Calculated properties

| Crystal | Space group | Case | Method | Remark | Result |
|---|---|---|---|---|---|
| PtAl2 | Fm-3m | Pd-on-Pt substitution | r²SCAN | - | Pd Bader charge -3.37 e; local magnetic moment on Pd 0 μB; relaxation volume 0.0 Å^3; nearest Pd–Al separation 2.56 angstrom |
| InGaZnO4 | P2/m | Si on Ga's site next to a vacancy of In, with its cations ordered, on the In site with 6 O neighbours at a mean 2.19 Å, net spin 1 μB at charge -1 and 0 μB at charge -2 | HSE06 + one-dimensional multiphonon theory | such values missed their lab check badly, and real capture can be far faster | direct nonradiative multiphonon electron capture cross section at T = 300 K, initial charge state -1 3.7e-18 cm²; direct nonradiative multiphonon electron capture cross section at T = 150 K, initial charge state -1 7e-19 cm²; direct nonradiative multiphonon electron capture cross section at T = 450 K, initial charge state -1 8.1e-18 cm²; direct multiphonon rate coefficient for electron capture at T = 300 K into the defect with initial charge q = -1 8.7e-11 cm³/s; local Arrhenius activation energy of the electron-capture cross-section σn at about 300 K, trap charge -1 before capture 0.06 eV |
| Si–H bond-breaking reaction of the model silicon cluster Si(SiH3)3-H with water in the aqueous phase | - | 1 further explicit water, in pure water, direct path with no adduct | ωB97M-V/SMD//B3LYP-D4 | this method missed its lab check | gas-phase electronic contribution to the activation free energy at 25 °C 151.9 kJ mol⁻¹; implicit solvation term in ΔG‡ (25 °C) -12.3 kJ mol⁻¹; zero-point energy contribution to the Gibbs free energy of activation at 25 °C -4.3 kJ mol⁻¹; thermal enthalpy part of the Gibbs energy barrier at 25 °C -3.8 kJ mol⁻¹; −TΔS‡ at 25 °C 43.7 kJ mol⁻¹ |
| decomposition of chemisorbed or physisorbed Al(CH3)Cl to surface-bound Al(CH3) and Cl on Al/Ru-terminated RuAl(110) | - | - | optB88-vdW//rev-vdW-DF2 | the same calculation in rev-vdW-DF2 missed its lab check | energy barrier for the surface reaction from the adsorbed initial state 0.09 eV |